First-principles data

- aqueous wet-etch step in which water breaks the Ge-H bond of the germanium model cluster GeH(GeH3)F-H, pure water, 3 explicit water molecules added, via the associative pathway: ωB97M-V/C-PCM//B3LYP-D4 (remark: this method missed its lab check; ωB97M-V's barriers for Ge and SiGe are far above those from measured etch rates) Gibbs free energy barrier at 25 °C (largest rise from the reactants or any preceding minimum) 150.0 kJ/mol, decadic logarithm of the Eyring–Polanyi rate per bond in s⁻¹ at 25 °C in neat water -13.5
- (2×2)-O/Ru(0001) (0.25 ML, hcp hollow), S atom (bonded to C, and to 2 Ru of the surface) of intact adsorbed COS, surface coverage 0.99 nm⁻²: r2SCAN ΔSCF on r2SCAN+rVV10 geometries (remark: its lab check passed, but had no case like this; partly dissociated, with a bond stretched by over 18%; at best metastable, as a reacted form is lower) binding energy Eb of the sulfur 2p3/2 level with respect to the Fermi energy after calibration to one experimental line 161.99 eV
- rock-salt MgO, Mg-site Co (Co_Mg), charge-neutral, N↑ − N↓ = 3: HSE (remark: its small supercell probably lowers the symmetry) radial distance R of the 6 nearest O atoms from Co 2.12 Å, k_stretch(Co–O) for the 6 nearest O atoms 2.2 eV/Å²
- gas-phase ion-pair formation e⁻ + GeCl(NMe2) → Ge(NMe2)⁺ + Cl⁻ + e⁻: B2GP-PLYP-D3(BJ)//ωB97X-D3(BJ) (remark: not checked against measurements) thermodynamic energy threshold E_thr at 0 K 7.06 eV
- (O2)_i in amorphous In–Ga–Zn–O (In:Ga:Zn = 2:1:2): r²SCAN (remark: a learned potential made the glass; not checked against measurements, and a related check on crystals missed) standard deviation of the (0/-2) charge transition level across sites adjacent to voids 0.19 eV, standard deviation of the (0/-1) charge transition level across sites adjacent to voids 0.18 eV, standard deviation of the (-1/-2) charge transition level across sites adjacent to voids 0.21 eV
- Si0.5Ge0.5(100)-(2×1), with one Cl on each dimer atom, etch step Cl2(g) → Cl (held as an anion, near the surface but with no covalent bond to it) + Cl (on the site's own Si and its neighbour Ge), with the surface's Si-Ge parted (the first reaction of Cl2 near the Si-Ge back bond of (*Ge)(*GeCl)(*Si)SiCl), 1.22 nm² cell: HSE06-D3(BJ)//r2SCAN+rVV10 with a ωB97M-V cluster correction (remark: r2SCAN+rVV10 missed its lab check on barriers; another bond may react more easily; one random arrangement of the alloy) activation energy Ea, referenced to the adsorbed state 0.93 eV, relative energy of the transition state, with the separated reactants as zero 0.75 eV, Eb,rev 0.54 eV, effective barrier, defined as the largest rise from any state to a later state 0.93 eV
- gaseous MoO(OEt)⁻, triplet, anion of: ethoxooxomolybdenum: r2SCAN-D4//ωB97X-D3(BJ) electronic energy difference E(quintet) − E(triplet) 0.16 eV
- zircon-type ZrSiO4, Si-site As (As_Si): r²SCAN nearest-neighbour distance dNN of As (neighbour: O), charge -1 1.83 Å, off-center displacement of As (charge state -1) 0.42 Å
- gas-phase dissociation Zn(iPr)2 → Zn(iPr) + iPr: B2GP-PLYP-D3(BJ)//ωB97X-D3(BJ) (remark: not checked against measurements) bond dissociation energy at 0 K 2.47 eV
- LiPt7 (space group Fm-3m, #225), single-crystalline, (110) top surface, I ∥ [1-10], specularity parameter p = 0 at all surfaces: r2SCAN + a Boltzmann size-effect model (remark: not checked against measurements; its bulk resistivity comes from a calculation that missed its lab check) ρ_film (5 nm, 295 K) 15.3 μΩ·cm, ρ_film (10 nm, 295 K) 13.2 μΩ·cm, ρ_film (20 nm, 295 K) 12.1 μΩ·cm
- atomic I adsorbed on Si-terminated C54-TiSi2(111) precovered with 8.8 Br per nm², 1.36 nm² cell: optB88-vdW//rev-vdW-DF2 (remark: the same calculation in rev-vdW-DF2 missed its lab check on clean surfaces; the surface itself rearranges; the layer has a lower arrangement that the search missed; the search may have missed a lower arrangement of the layer; may include a further rebuilding of the surface; the layer is metastable) E_ads (negative if bound) -1.81 eV, E_ads − E_ads(clean surface), positive if weaker 0.63 eV
- gas-phase reaction Pd(hfac)2 + NH3 → Pd(NH2)(hfac) + Hhfac, hfac: hexafluoroacetylacetonato: ωB97M(2)//PBE0-D3(BJ) (remark: not checked against measurements) reaction enthalpy change, ΔH_rxn (298 K) 176.1 kJ/mol
- wurtzite Al0.75Sc0.25N containing 8.33 at.% yttrium relative to total cations, (0001) epitaxial film, biaxial strain of +3%, alloy modelled by one Al32Sc12Y4N48 SQS, spatially uniform P reversal passing through hexagonal BN-like layers: LDA switched charge density along c divided by two (Ps) 82.6 μC/cm²
- loss of H⁺ from [Zn(H3SiO4)(H2O)5]⁺ to give [Zn(H3SiO4)(OH)(H2O)4] in water, ligand, in any protonation state: silicate: ωB97M-V/C-PCM//B3LYP-D4 with no outer waters and a literature proton hydration energy (remark: the same calculation in ωB97M-V/SMD missed its lab check) acid dissociation constant (pKa) at 25 °C 8.8
- Mo (space group Im-3m, #229), zinc on the molybdenum sublattice at the γus configuration for (110) slip by 1/2[1-11]: RPBE on r2SCAN geometries (remark: not checked against measurements) ΔE_seg (site adjacent to the fault plane, nearest position, negative = segregation favored) -0.527 eV
- zinc blende ZnO with Mg on 25% of the cation sites, stress-free, one quasi-random Zn36Mg12O48 cell: r²SCAN (remark: not checked against measurements) energy referenced to the wurtzite polymorph 21.7 meV per formula unit
- reaction MoO2Cl2* + SiH3* → MoO2Cl* + SiH3Cl* on Mo/Si-terminated tetragonal MoSi2(110): rev-vdW-DF2 (remark: this method puts whole depositions too far uphill) ΔE of reaction with adsorbates at infinite separation 0.17 eV
- Li adatom defect in free-standing monolayer MoSe2 (2H phase): r2SCAN+rVV10+SOC (remark: a carrier spreads over the cell; such values missed their lab check) (0/+1) CTL above the VBM 1.09 eV, (0/+1) CTL below the CBM 0.37 eV, ε(+1/0) − E_vac -4.39 eV
- a free-standing (001) film of 4 cation layers cut from tetragonal (P42/nmc) HfO2, indexed on a 3.6 × 3.6 × 5.2 Å cell, in-plane lattice relaxed, with areas as cut, bare: LDA on r2SCAN+rVV10 geometries (remark: not checked against measurements; the film left that phase as it relaxed, and what it became depends on the search) surface excess energy per unit area relative to the parent crystal, averaged over both sides 1.157 J/m2, excess energy over the monoclinic bulk crystal (space group P21/c) 573.4 meV per cation, magnitude of the vacuum potential step across the slab 0.00 eV
- (010)-oriented β-Ga2O3 with a hydroxylated surface (terminal OH: 5.8 × 10¹⁴ cm⁻², bridging OH: 5.8 × 10¹⁴ cm⁻²): PBEsol ΔSCF on r2SCAN+rVV10 geometries (remark: its lab check passed, but had no case like this; its calibration, in a metal, may not carry over) gallium 2p3/2 ionisation energy (interior line, approx. 6 Å below the surface, relative to vacuum, calibrated against a single measured line) 1122.23 eV
- a-Si3N4 surface model with 4.3 NH2 sites and 4.3 NH sites per nm², etch step (*N)3Si(NH2) + HF(g) → (*N)2SiF(NH2) + *NH (HF breaking the Si-N back bond, with a neighbouring group of the surface as the proton's relay), Si center with Si-N distances of 1.73, 1.73, 1.79 and 1.79 Å before reaction, 1.79 Å bond cleaved, 1.16 nm² simulation cell: rev-vdW-DF2//r2SCAN+rVV10 (remark: not checked against measurements; its edge-sharing tetrahedra may be unusually reactive; one patch of a glass that a learned potential made; one site of one small amorphous model; the surface is metastable, as it has a lower form) reaction energy from separated reactants to product -1.90 eV
- SiMe3(NMe2) adsorbed on α-cristobalite SiO2(101) with 4.9 Si-CH3 per nm², intact molecule, surface coverage 0.61 nm^-2: r2SCAN+rVV10 shortest nonbonded N···H distance between adsorbate N and surface H 2.30 Å
- Ga vacancy with added 2 H near the interface of amorphous SiO2 on amorphous InGaZnO4 (model 2), 2.4 angstroms inside the InGaZnO4 (amorphous) from interface 1: r²SCAN (remark: one site in one model; includes a wider rearrangement of the stack; the defect moves or rebonds away from this site; not checked against measurements) −ΔE for the capture of 2 free H atoms, with q = +1 before and after capture 8.31 eV
- (11-23)[1-100] STGB in hcp Ti: r2SCAN + Landauer transport (remark: this method missed its lab check; may depend on the cell's size; its magnetic state is unsure) specific resistance 4.80 fΩ m², mean electron reflectivity 75.5 %, ballistic Landauer conductance per unit area 0.1573 ×10¹⁵ S/m²